Computed values

Compound	Symmetry	Case	Theory	Remark	Result
GaN	-	Be_Ga–Al_Ga, charge 0, Cs symmetry, local vibrational mode: the 5th highest of 8, in a phonon gap	DFT (r2SCAN)	its lab check passed, but had no case like this	harm. freq. 440 cm^-1; harmonic frequency ω with nitrogen-15 substituted for one nitrogen-14 atom at a distance of 1.88 Å from the defect's aluminum 434 cm^-1
amorphous-phase InGaZnO₄	-	Zn atom (neighbours O at 1.93, 1.96, 1.99 and 2.04 Å; nearest metal Ga at 2.97 Å; 2.04 Å from the defect) at an O vacancy (charge +2; the missing O was bonded to 1 In and 2 Zn; nearest metals Zn at 2.0 Å, In at 2.2 Å, Zn at 2.4 Å, Ga at 2.7 Å and Ga at 2.7 Å)	r2SCAN ΔSCF	not checked against measurements; a learned potential made the glass; without the cell's charged background, about 0.2 eV higher per unit of positive charge	Zn 2p BE shift vs. mean Zn BE of the defect-free film 0.01 eV
α-quartz GeO₂	P3₁21, trigonal	point defect Feᵢ	DD-RSH-CAM	a lower state may be missing; this method missed its lab check	lowest stable net charge -2 e
amorphous ternary oxide containing indium and zinc in a mole ratio of 1 to 2	-	O atom (bonded to 4 Zn; 3.13 Å from the defect) at an O vacancy (charge 0; the missing O was bonded to 1 In and 3 Zn; nearest metals Zn at 1.6 Å, In at 1.6 Å, Zn at 2.2 Å, Zn at 2.8 Å and In at 3.3 Å)	DFT (r2SCAN)	not checked against measurements; a learned potential made the glass; it may ionize in a larger cell; with the core hole its sign may differ	initial-state contribution to the O 1s binding energy shift from the average over O atoms in the defect-free film 0.39 eV; initial-state chemical shift of the O 1s XPS binding energy from the same atom's defect-free value -0.09 eV
gaseous Se(NH2)(OtBu)	-	name: amido(tert-butoxo)selenium	ωB97M-V//ωB97X-D3(BJ)	-	contribution of oxygen 2p atomic orbitals to the molecular orbital holding the excess electron in the relaxed anion 55 %; contribution of selenium 4p atomic orbitals to the molecular orbital holding the excess electron in the relaxed anion 31 %; contribution of carbon 2p atomic orbitals to the molecular orbital holding the excess electron in the relaxed anion 6 %; RMS radius of the excess-electron orbital in the relaxed anion 2.0 Å
amorphous Al2O3 on amorphous InGaZn4O7	-	O atom (bonded to 1 Al at 1.80 Å, 1 Ga at 1.90 Å and 2 Zn at 2.01 to 2.19 Å; 2.6 Å from the defect's centre; 0.4 Å into the amorphous Al2O3 from the interface) at an O vacancy with added N (charge +2; spin moment 1 μB; 0.6 Å into the amorphous InGaZn4O7 from the interface) in a stack	r2SCAN ΔSCF on HSE06 geometries	atoms' shifts narrowly missed their lab check; one small model of the interface; the mean of any spin-split line; includes a wider rearrangement of the stack	O 1s CLS vs. mean BE inside defect-free a-Al₂O₃ 0.52 eV
Si(100)-(2×1) with coadsorbed NH₂ and H (one pair per dimer, all NH₂ along one edge of the dimer row)	-	band of the Hf-N stretch of N bonded to two C and Hf (mixed with the rock of CH3 bonded to C; rock of CH3 bonded to N; the higher in wavenumber of 2 such; 2 modes per cell) at the reacting site after the step N-H* + Hf(NEtMe)4 → N-Hf(NEtMe)3* + HNEtMe, lateral cell size 1.2 nm²	DFT (PBEsol)	not checked against measurements; the product may have lower forms	IR intensity per cell with the field normal to the surface 2.2 km/mol
hexagonal Hf	P6₃/mmc, hexagonal	Ru substituting for Hf at the I2 intrinsic stacking fault on (0001)	DFT (r2SCAN)	this method missed its lab check; a lower structure may be missing	Δγ per 1% of sites (dilute random solution estimate) -6.7 mJ/m²
amorphous ternary oxide containing gallium and zinc in a mole ratio of 5 to 1	-	Ga atom (neighbours O at 1.81, 1.85, 1.85 and 1.94 Å; nearest metal Ga at 2.83 Å; 2.6 Å from the defect) at interstitial H (charge +1; as a hydroxyl; nearest metals Ga at 2.5 Å, Ga at 2.6 Å, Ga at 3.1 Å, Ga at 3.4 Å and Ga at 3.5 Å)	LAK on r2SCAN geometries	such values missed their lab check; a learned potential made the glass	C_Q(⁷¹Ga) -24.2 MHz; η_Q 0.63
interstitial O in amorphous In-Zn-O with an In/Zn atomic ratio of 1/3	-	where at net charge 0 the defect is a peroxide dumbbell, its two O ends bound to Zn at 1.98/2.04/2.42 Å and 1.98/2.04 Å respectively	hybrid DFT (HSE06)	a learned potential made the glass; not checked against measurements, and a related check on crystals missed; one site in one model; includes a lasting rearrangement of the glass	charge-state transition level (0/−2) referenced to the VBM 1.54 eV
reactant complex (RC) for the ligand-exchange reaction SiCl₂(CH₃)₂ + Al(CH₃)₃ → SiCl(CH₃)₃ + Al(CH₃)₂Cl in the gas phase	-	in the singlet electronic state	PBE0-D3(BJ)//ωB97X-D3(BJ)	not checked against measurements	H(298 K) − ΣH(free reactants, 298 K) -31.6 kJ/mol
amorphous ternary oxide containing indium and gallium in a mole ratio of 1 to 2	-	13 O atoms (those within 4 Å of the defect) at an O vacancy holding one H (charge +1; as H on metal; the missing O was bonded to 3 Ga; nearest metals Ga at 1.6 Å, Ga at 2.8 Å, Ga at 2.9 Å, In at 3.1 Å and Ga at 3.5 Å)	DFT (r2SCAN)	not checked against measurements; a learned potential made the glass; without the cell's charged background, about 0.2 eV higher per unit of positive charge	mean initial-state ΔE_B(O 1s) relative to the same atoms with no defect -0.02 eV
cubic PtAl₂	Fm3̄m, cubic	point defect Li_Pt, Δμ_i ≤ 0 and vacancy E_f ≥ 0 as the only bounds on the rich limits, no limits from other compounds	RPBE on r2SCAN geometries	not checked against measurements	dissolution energy of Li from bulk Li (Pt-rich) 3.39 eV; dissolution energy of Li from bulk Li (Al-rich) 0.76 eV
borosilicate glass with four B to 15 Si (modelled as Si30B8O72)	-	reaction Si-O + H2 → Si-H + H-O of one molecule with one Si-O bond, lowest found in a search over such bonds	rev-vdW-DF2 on r2SCAN+rVV10 geometries	the same calculation in r2SCAN+rVV10 missed its lab check on reaction energies; the glass is a bond-switching model	energy of the product minus that of the free molecule plus the empty glass 0.58 eV
amorphous HfO2 on amorphous In3GaZn2O8	-	interstitial O (charge 0; 2.8 Å into the amorphous HfO2 from the interface; nearest its centre are O at 0.0 Å, Hf at 2.1 Å and Hf at 2.2 Å) in a stack	PBEsol on HSE06 geometries	atoms' shifts narrowly missed their lab check; one small model of the interface; includes a wider rearrangement of the stack; atoms move off their sites	defect-induced initial-state Hf 4f core-level shift for one atom 3.7 Å from the defect center 0.03 eV; defect-induced initial-state O 1s core-level shift for one atom 3.8 Å from the defect center -0.06 eV
layered hexagonal AlN alloyed with Ca and Sn (4.17% and 4.17% of the cation sublattice, respectively), flat layers imposed	-	no applied stress, one SQS realization with cell contents Al₄₄Ca₂Sn₂N₄₈	r2SCAN+rVV10	-	mean Bader charge on Al atoms 2.52 e; mean Bader charge on Ca atoms 1.38 e; mean Bader charge on Sn atoms 2.17 e; mean Bader charge on N atoms -2.46 e
reaction ZrCp2Cl2* + SiI3* → ZrCp2Cl* + SiClI3* on Si-terminated ZrSi2(021) (axes c < a < b)	-	-	optB88-vdW//rev-vdW-DF2	this method puts whole depositions too far uphill	reaction energy for separately adsorbed reactants and products 1.27 eV
sapphire (Al₂O₃)	-	Cl_O–C_Al, charge +1, spin 1/2, about C1 symmetry, nucleus: Cl with 3 Al at 2.13 to 2.27 Å and 1 C at 2.39 Å, part of the defect, 2.39 Å from the atom with the most spin	hybrid DFT (HSE06)	the isotropic part lacks core polarization; in a test radical the isotropic part was over 25% off the all-electron value	³⁵Cl HFC tensor principal component (smallest in magnitude) 57.4 MHz; chlorine-35 hyperfine interaction principal value of second-largest magnitude 57.5 MHz; ³⁵Cl HFC tensor principal component (largest in magnitude) 76.1 MHz
reaction Cu(dmap)2(g) → Cu(s) + Hdmap(g) + CH3N(CH3)CH2C(CH3)O(g)	-	Hdmap: 1-dimethylamino-2-propanol, dmap: 1-dimethylamino-2-propoxide	ωB97M(2) with measured sublimation enthalpies	the same calculation in ωB97M-V missed its lab check	enthalpy change of the reaction at 298 K -0.42 eV
hydroxylated wurtzite ZnO(0001) slab carrying 5.6 bridging OH groups per square nanometer	-	band of the Mo-O stretch of OH bonded to Mo and Zn (mixed with the skeletal bend at Zn bonded to four O; one mode per cell) at the reacting site after the step O-H* + MoO2Cl2 → O-MoO2Cl* + HCl, lateral cell size 1.1 nm²	DFT (PBEsol)	the slab has an unscreened polarization field; the product may have lower forms	average bond length for the stretching mode 2.042 Å
regular Ge-Ge bond with added N near the interface of GeO₂ on Ge(001)	-	1.1 Å from interface 1 on the Ge side	hybrid DFT (HSE06)	one site in one model; a metastable level; a nearby site is lower; a lower state of another sort isn't counted; this method missed its lab check	trap energy E_T − E_V for the 0/-1 transition, referenced to the Ge valence band 0.38 eV
polar orthorhombic (Pca21) HfO₂ with In on 6.25% of the cation sites and compensating vacancies on 1.56% of the O sites	-	film orientation (111), biaxial strain -2%, one Hf₃₀In₂O₆₃ SQS, switching path: uniform, via Pbcm, oxygen through the cation planes	DFT (r2SCAN)	the same calculation in r2SCAN+rVV10 missed its lab check; real films switch at far lower fields	intrinsic coercive field from the maximum slope of the switching path, forward 22.4 MV/cm; backward-switching intrinsic E_c, from the steepest gradient of the energy–polarization path 19.4 MV/cm
single Ti atom adsorbed on clean orthorhombic NiSi(010) (Pnma axes, b shortest)	-	-	r2SCAN+rVV10	this method missed its lab check on metal adatoms; the adatom is metastable, as it's lower once it enters or rearranges the surface; probably depends on the cell's size; the thin slab distorts; the surface is metastable, as it has a lower form	adatom adsorption energy E_ads (gas-phase atom as zero, negative if bound) -5.518 eV
H₂O₂/HF(aq) oxidation of GeH₃-H (Ge-H bond)	-	1 mol dm⁻³ preassociated etchant, 3 further water molecules treated explicitly, oxidation in one elementary step	r2SCAN-D4/SMD//B3LYP-D4	this method missed its lab check; B3LYP-D4 and ωB97M-V disagree, so the saddle may be misplaced; ωB97M-V's barriers for Ge and SiGe are far above those from measured etch rates	overall free-energy barrier ΔG‡ (25 °C, largest climb from the reactants or any earlier minimum) 85.7 kJ/mol; per-bond log10 TST rate (rate in s⁻¹) for 1 M preassociated etchant at T = 25 °C -2.2
2H-WSe₂	P6₃/mmc, hexagonal	point defect Re_W, 2H polytype, at the measured lattice, charge -1, atom: Se with 2 W at 2.52 to 2.56 Å and 1 Re at 2.55 Å, 2.5 Å from the defect	PBEsol ΔSCF on r2SCAN geometries	such values missed their lab check, which had only other elements	Se 3d core-level shift relative to the perfect crystal -0.39 eV
amorphous In2O3	-	In atom (bonded to 4 O; to 5 O without the defect; 2.43 Å from the defect) at an O vacancy (charge +2; the missing O was bonded to 3 In; nearest metals In at 2.3 Å, In at 2.4 Å, In at 3.3 Å, In at 3.4 Å and In at 4.0 Å)	LAK on r2SCAN geometries	such values missed their lab check, which had only other elements; a learned potential made the glass; includes a lasting rearrangement of the glass	¹¹⁵In quadrupolar coupling constant C_Q 128 MHz
the reaction Ir(CH2CHCH2)(CO)3* → Ir(CH2CHCH2)(CO)2* + CO* on Ir(100)	-	-	harmonic transition-state theory on RPBE//rev-vdW-DF2	it probably has a faster way to split	decadic logarithm of the forward rate coefficient in s⁻¹ at 200 °C 12.7; decadic logarithm of the forward rate coefficient in s⁻¹ at 300 °C 12.7; decadic logarithm of the forward rate coefficient in s⁻¹ at 400 °C 12.8; log10 of the reverse rate constant in s⁻¹ at 300 °C, per site at unit coverages 6.2; log10 of the reactive sticking coefficient at 300 °C 0.0
polar orthorhombic (Pca21) HfO2 with Lu on 6.25% of the cation sites and compensating vacancies on 1.56% of the O sites	-	clamped to the polar phase's (001) plane at 0% biaxial strain, in its own lowest orientation, one quasi-random Hf30Lu2O63 cell	DFT (PBEsol)	not checked against measurements	shortest axis of the pseudocubic unit cell 5.028 Å; intermediate pseudocubic lattice constant 5.066 Å; max(a_pc, b_pc, c_pc) 5.236 Å
HBr-modified α-MoO₃(010) (5.4 molecules/nm² adsorbed on the bare surface)	-	lateral cell area of 1.29 nm²	rev-vdW-DF2//r2SCAN+rVV10	a rebuilt layer, which a real surface needn't reach; the slab may be too thin	change in the vacuum level from the unmodified surface, with potentials aligned deep in the slab -0.60 eV
reaction Al(EtCp)(CH3)* → Al(EtCp)* + CH3* on Al/Ir-terminated IrAl(110)	-	-	harmonic transition-state theory on r2SCAN+rVV10//rev-vdW-DF2	the same calculation in rev-vdW-DF2 missed its lab check on barriers; an adsorbate's ring lies on the surface, and has nearly left its metal; close to its periodic image, so may depend on the cell's size; a lower path, on which other bonds change too, may exist; a much lower path may exist	decadic logarithm of the forward rate coefficient in s⁻¹ at 200 °C -7.0; decadic logarithm of the forward rate coefficient in s⁻¹ at 300 °C -3.8; decadic logarithm of the forward rate coefficient in s⁻¹ at 400 °C -1.5
monoclinic ZrO₂(1̄11) surface, hydroxylated to 2.3 terminal OH nm⁻² and 2.3 bridging OH nm⁻², with 2.3 H₂O nm⁻²	-	reaction O-H* + SiH2(NEt2)2 → O-SiH2(NEt2)* + HNEt2 (first ligand exchange), 1.33 nm² slab cell	HSE06-D3(BJ)//r2SCAN+rVV10	r2SCAN+rVV10 missed its lab check on barriers; a higher saddle may lie on the way; the saddle covers only part of the step	ΔE‡ (from an intermediate) 0.27 eV; transition state energy with respect to the isolated reactants -1.35 eV; reverse reaction barrier relative to the adsorbed product state 0.24 eV; overall energy barrier including desorption (largest rise from any state to a later one) 0.64 eV
SiH₂Cl₂* → SiH₂Cl* + Cl* over RuSi(110) in the CsCl structure type, Ru/Si-terminated, carrying 6.2 CO/nm²	-	simulation cell of 0.97 nm² in the surface plane	harmonic transition-state theory on r2SCAN+rVV10//rev-vdW-DF2	the same calculation in rev-vdW-DF2 missed its lab check on clean surfaces' barriers; the surface itself rearranges	log10 of the reverse rate constant in s⁻¹ at 300 °C, per site at unit coverages 3.8